r2SCAN meta-GGA run on Mg6Zn4Se2TeS7 (space group Pm) finished: formation energy from the elements = -1.23 eV per atom
RPA@r2SCAN run on TiRuRhTl (space group F-43m) finished: formation energy from the elements = -0.33 eV per atom
r2SCAN+rVV10 run on Fe2Ni9Pb (space group P4/mmm) finished: formation energy from the elements = -0.01 eV per atom
r2SCAN meta-GGA run on BaZrP2 (space group R-3m) finished: formation energy from the elements = -1.36 eV per atom